Simulation summary

mBJ predicts that SnO2 [P6222] (remark: doubtful) has a m_h* (harmonic average over directions) of 9.335 mₑ. GLLB-SC predicts that Al₂Ga₂P₃As [Pm] has a m_h* (harmonic average over directions) of 0.349 mₑ. revTPSS predicts that Mg₃Al₂N₄ [C2/c] (+2.4% uniaxial strain along [100], other dimensions held) has a m_h* (harmonic average over directions) of 1.647 mₑ. PBE predicts that CaCdF₄ [P4/mmm] (-0.8% biaxial strain in the (100) plane) has a m_h* (harmonic average over directions) of 2.024 mₑ, a ΔE vs. the undeformed cell of 1.007 meV/atom and a mean biaxial stress (tension positive) of -1.025 GPa.